DFT results

Within optB88-vdW on rev-vdW-DF2 geometries, an ordered monolayer of the carboxylic acid C7H6O2 (R-COOH → RCOO* + ½ H2, R = phenyl) on clean copper (100) surface (5.26 molecules per nm², 2 per cell) (remark: not checked against measurements; noisy by about 0.05 eV) is found to have a bare-substrate work function of 4.83 eV. Within r2SCAN+rVV10 on rev-vdW-DF2 geometries, an ordered monolayer of the carboxylic acid C19H38O2 (R-COOH → RCOO* + ½ H2, R = octadecyl) on bare Mo(110) (3.58 molecules per nm², 1 per cell) (remark: not checked against measurements) is found to have a bare-substrate work function of 4.76 eV.